At the r2SCAN+rVV10 level, Ag2BeSiSeS3 [Pc] shows a bulk elastic modulus of 73 GPa.
According to r²SCAN, MgZr2Nb2Al5 [R-3m] has a bulk elastic modulus of 121 GPa.
At the r²SCAN level, Ba2Ca2MgSi2N6 [C2/c, no. 15] shows a bulk elastic modulus of 95 GPa.
According to r2SCAN+rVV10, Cs8Pb7HgBr24 [P-1, no. 2] has a bulk elastic modulus of 21 GPa.
At the r²SCAN level, ditungsten boride (W2B) [Fddd, no. 70] shows a bulk elastic modulus of 347 GPa.
At the r²SCAN level, LiSr3NH4 [I4/mcm, no. 140] shows a bulk elastic modulus of 44 GPa.
According to r²SCAN, Cd6InO8 [Fm-3m, no. 225] has a bulk elastic modulus of 129 GPa.
At the r²SCAN level, CoGa4 [R-3m, no. 166] shows a bulk elastic modulus of 78 GPa.
According to r²SCAN, Ac2Ni2Ga [Immm, no. 71] has a bulk elastic modulus of 58 GPa.
At the r²SCAN level, YAlH6 [R-3m, no. 166] shows a bulk elastic modulus of 77 GPa.
At the r²SCAN level, Sc4Ru4Ga [I4mm] shows a bulk elastic modulus of 148 GPa.
At the r²SCAN level, NdThB2CN3 [R32] shows a bulk elastic modulus of 163 GPa.
According to r2SCAN+rVV10, Cs2Ti9Pb5Bi6 [R-3m] has a bulk elastic modulus of 46 GPa.
At the r²SCAN level, AlCrVO7 [P-1, no. 2] shows a bulk elastic modulus of 107 GPa.
According to GGA-PBEsol, GeSiB5 [C2] has a bulk elastic modulus of 158 GPa.
According to r²SCAN, Pd4PtZnI [P4/mmm, no. 123] has a bulk elastic modulus of 107 GPa.
According to r²SCAN, Ra3(AsO4)2 [R-3m, no. 166] has a bulk elastic modulus of 71 GPa.
At the r²SCAN level, Cu2AlO2 [P-3m1, no. 164] shows a bulk elastic modulus of 167 GPa.
According to r²SCAN, PtAg3 [P63/mmc, no. 194] has a bulk elastic modulus of 135 GPa.
According to r²SCAN, CaLaScHfO6 [Pc, no. 7] has a bulk elastic modulus of 169 GPa.
At the r2SCAN+rVV10 level, KSnF3 [P-1] shows a bulk elastic modulus of 24 GPa.
At the r²SCAN level, TlIn3Ga4N8 [P-4] shows a bulk elastic modulus of 161 GPa.
According to r²SCAN, In4Nb7Mo5O24 [Pm, no. 6] has a bulk elastic modulus of 81 GPa.
Experiment gives Fe2TiO4 (spinel, Fd-3m) a bulk modulus of 121 GPa. At the r2SCAN+U level, Fe2TiO4 [C2/m] shows a bulk elastic modulus of 175 GPa.